At the LDA level, the (100) face of AgInGeO4 (space group I-4) (8.1 Å thick film) shows an electron affinity χ of 6.22 eV. According to r2SCAN+D3(BJ), Ta2Se (space group P4/nmm) has an electronic density of states near the Fermi level (within about 0.4 eV) of 0.555 states/eV per atom. At the PBEsol level, LaYBi (space group I4/mmm) (remark: without LO-TO splitting) shows a highest optical phonon frequency at Γ of 139 cm^-1. According to r2SCAN, a neutral O monovacancy (site 1 of 4) in Ba2Ti5O9 (space group P4/mmm) (calculated in a cell of 32 atoms) has an electronic density of states near the Fermi level (within about 0.4 eV) of 0.436 states/eV per atom. At the HSE06 level, a film, in (110) orientation, of Pd4AuCu (thickness of about 12 Å, with substitution of the outermost Au by Li) shows a theoretical band-gap energy of 0.00 eV. At the PBEsol level, a neutral Na monovacancy in beta2-Na2UF6 (calculated in a cell of 27 atoms) shows a net spin magnetisation per cell of 5 Bohr magnetons and a highest spin moment of any atom of 1.374 Bohr magnetons. According to PET-OMat-S (machine-learned potential), ScRhCoSi2 (space group I-4m2) has a bulk modulus B of 156 GPa. At the r2SCAN level, the (100) face of Pd7Au5 (space group C2/m) (6.4 Å thick film) shows a nearest-neighbor distance averaged over all atoms of 2.789 angstrom, a film thickness (nucleus to nucleus) of 4.934 angstrom and a shortest interatomic distance of 2.774 angstrom. At the r2SCAN level, Zr4N3O (space group Cmmm) shows a cell volume per atom of 12.1 A^3/atom. At the BLYP level, neutral H in an interstitial position in Ag2PO4 (space group I4/mmm) (28-atom supercell, referenced to the pure elements) (remark: doubtful: it includes the strain energy of another functional's geometry) shows a formation energy E_f of -1.28 eV. At the HSE06 level, the (11-20) surface of Pb2CdTe3 (space group P-3m1) (11.1 Å film) shows an IP of 5.14 eV. According to r2SCAN, a C dopant on a P site (site 2 of 2) in La4P3Sb (space group Pmmm) (1 in every 12 substituted) has an a of 4.341 angstrom, a lattice constant b of 6.183 angstrom, a c-axis length of 8.778 angstrom, an average of the 6 shortest interatomic distances from the doping site of 2.994 angstrom and a ΔV/V (per-atom volumes) of -0.955 %. According to r2SCAN, a film, in (11-20) orientation, of BaRhTeO6 (film thickness ~8 Å, plane indexed on the ordered lattice, S replacing the outermost O atoms) has a net spin moment of 0.04 μB per atom. According to HSEsol, InMn2GaO6 (space group R3) has a theoretical gap between the highest occupied and lowest unoccupied levels of 1.389 eV and a highest spin moment of any atom of 4.242 Bohr magnetons. At the PBEsol level, a film, in (001) orientation, of AlSn4 (thickness of about 13 Å, with substitution of the outermost Sn by In) shows a work function φ of 3.93 eV. At the r2SCAN level, the (11-20) face of Rb2LiRhH6 (space group P-3m1) (8.9 Å thick film) shows an electron affinity χ of 1.65 eV. According to HSE06, the (010) face of Ag2AlTe3 (space group Cc) (19.9 Å thick film) has a work function φ of 5.75 eV. According to OFR2, neutral Sc on the Zr site in ScZr2InN (space group P4/mmm) (30-atom supercell, referenced to the pure elements) (remark: doubtful: it includes the strain energy of another functional's geometry) has a formation energy E_f of -0.52 eV. According to r2SCAN+SOC, the (11-20) face of CaLaPd4Ga2 (space group P-6m2) (10.9 Å thick film) (remark: doubtful) has an electronic density of states near the Fermi level (within about 0.2 eV) of 0.534 states/eV per atom. According to PBEsol, Hf3TiN4 (space group C2/m) has an electronic density of states near the Fermi level (within about 0.4 eV) of 0.354 states/eV per atom. At the MS1 level, the (010) face of UReB4 (space group Cmmm) (13.9 Å thick film) shows a theoretical band-gap energy of 0.00 eV. According to HSE06, the (001) face of ZrNiSi2 (space group Cmcm) (3.8 Å thick film) (remark: doubtful: it includes the strain energy of another functional's geometry) has a surface energy γ of 1.70 J m⁻². At the r2SCAN+SOC level, the (10-10) surface of Zr6SiSb2 (space group P-62m) (6.5 Å film) shows an electronic density of states near the Fermi level (within about 0.2 eV) of 0.958 states/eV per atom. According to HSE06, the (110) face of K3In2Br5 (space group I4/mmm) (9.8 Å thick film) has an IP of 5.06 eV.